Calculated properties

Task: estimate the r²SCAN ΔSCF on r²SCAN+rVV10 geometries result for an F atom (bonded to W) of intact adsorbed WF6 on α-Al2O3 (0001) (hydroxylated, bridging OH: 15.3 nm⁻²) (coverage 0.73 × 10¹⁴ cm⁻²) (remark: not checked against measurements; a bond of the surface opens).
Answer: F 1s CLS in the initial-state approximation, relative to F bonded to W in isolated WF6 molecules -2.10 eV